Simulation summary

GaAs, uniaxially strained by +1% along [110] by RPBE → softest optical mode frequency at q = 0 (negative if unstable) 246.1 cm⁻¹
B5AlSb6 (P3m1) by WC → computed VBM–CBM gap 0.0 eV
PbSi4CGe4 (R3m) by PET-MAD-S 1.6 (machine-learned potential) (remark: without LO-TO splitting) → top zone-centre optical mode 484 cm⁻¹
Sn2PtS3Se3 (Cm, #8) by DFT (LDA) → computed minimum direct band gap 1.086 eV
Pt7NiGe3Si5 (Pm, #6), under biaxial strain of +1.2% in the (001) plane by MACE-MPA-0 (machine-learned potential) → average volume per atom 16 Å3/atom
rutile SnO2 (P42/mnm), +3% uniaxial strain along [001], other dimensions held by DFT-PBEsol → mean nearest-neighbour distance 2.075 Å, minimum first-shell coordination distance d_min of O 2.075 Å, longest O bond length in the first coordination shell 2.106 Å
Pt4Tl2Bi3Cl3, sheet by DFT (r2SCAN) → mean nearest-neighbour distance 2.650 Å, thickness between the outermost atoms 3.687 Å, lattice parameter along the a axis 7.504 Å, unit cell dimension b 13.91 Å, mean distance between the chlorine site and the 3 closest atoms 2.601 Å
K4SnS4 (P-43m, #215) by DFT (LDA) → K0 27 GPa
ordered Hf0.5Zr0.5O2 (P-4m2, #115), under biaxial strain of +1.5% in the (001) plane by PBE0@PBE → computed minimum direct band gap 6.816 eV
In4GaAlN6 (Cm, #8) by optB88-vdW → harmonic mean of the directional hole effective masses 0.261 m0
V2Pt3SSe9 (P3m1, #156) by rVV10 → net magnetization 0.2 μB per atom
GeC5Si2 (Cm, #8), uniaxially strained by +2% along [100] by GFN1-xTB (tight binding) → average volume per atom 10 Å3/atom
L10 AuCu (P4/mmm, #123), 6 GPa by DFT-PBE → computed VBM–CBM gap 0.0 eV
Ru2FeSi (Fm-3m, #225) by DFT-PBEsol → average volume per atom 12 Å3/atom
ordered Ge0.5Si0.5O2 (P2_1, #4) by PBE+D3 → electron effective mass 0.59 m0
FeMn2CSn (P4/mmm, #123), uniaxially strained by +3% along [100] by DFT (r2SCAN) → DOS within ~0.2 eV of EF 0.668 states/eV per atom, spin polarisation of the electronic states near the Fermi level -48.59 %, largest local magnetic moment (spin contribution) 3.031 μ_B
Li2BiNbO6 (P4/m, #83), 8 GPa by r2SCAN+SOC → average volume per atom 11 Å3/atom
Au (Im-3m) by AM05 → DOS within ~0.2 eV of EF 0.281 states/eV per atom, mean Fermi speed 14.02 10⁵ m/s
GdYO2 (R3m), +1% biaxial strain in the (0001) plane by DFT-PBE → mean Fermi speed 1.654 10⁵ m/s, largest local magnetic moment (spin contribution) 6.900 μ_B, E(ε) − E(0) 1.092 meV/atom, ⟨σ∥⟩ (tension positive) 1.866 GPa
Sn3SiO8 (Immm), +1.5% biaxial strain in the (001) plane by DFT-PBE → electron effective mass 0.15 m0
GaAlO3 (R32, #155) by DFT-PBEsol → ε(0) 13
MgZn2O3 (P6_3mc, #186) by DFT-PBE → average volume per atom 12 Å3/atom
Mg2ZnO3 (I4/mmm), +0.75% biaxial strain in the (001) plane by hybrid DFT (HSE06) → computed minimum direct band gap 5.067 eV
GeBiSb3S7 (P3m1, #156) by optB86b-vdW → electron effective mass 0.22 m0
GeSi2C2Sn (P3m1) by rev-vdW-DF2 → formation energy from the elements 0.1 eV per atom
ordered Si0.5Ge0.125Sn0.375 (R3m, #160), under biaxial strain of -0.8% in the (0001) plane by DFT-PBE → DOS within ~0.2 eV of EF 0.187 states/eV per atom, E(ε) − E(0) 1.062 meV/atom, ⟨σ∥⟩ (tension positive) -0.902 GPa
Ga2BP3 (Imm2, #44) by DFT-PBEsol (remark: without LO-TO splitting) → top zone-centre optical mode 695 cm⁻¹
half-Heusler MgAuSn (F-43m) by DFT (r2SCAN) → DOS within ~0.2 eV of EF 0.332 states/eV per atom, mean Fermi speed 10.44 10⁵ m/s
ordered GaTe0.5Se0.25S0.25 (P3m1, #156) by PBEsol+D3(BJ) (remark: without LO-TO splitting) → top zone-centre optical mode 309 cm⁻¹
ScAl5N6 (R3, #146) by SevenNet-l3i5 (machine-learned potential) (remark: without LO-TO splitting) → top zone-centre optical mode 751 cm⁻¹
TaB (Fm-3m, #225), lattice parameters set to TaC values by DFT-PBEsol → DOS within ~0.2 eV of EF 0.172 states/eV per atom, mean Fermi speed 6.908 10⁵ m/s
CdCl2-type MnCl2 by r2SCAN+rVV10 (remark: not the ground state) → elastic stiffness constant C44 6.50 GPa, largest local magnetic moment (spin contribution) 4.452 μ_B, isotropic Poisson ratio (VRH) 0.275